Computed values

- Zr2HfLa4O12 in R-3: GGA-PBEsol ΔE_mix vs. R-3 La4Zr3O12 and R-3 La4Hf3O12 -1.631 meV/atom, directionally averaged hole effective mass (harmonic mean) 1.091 m_0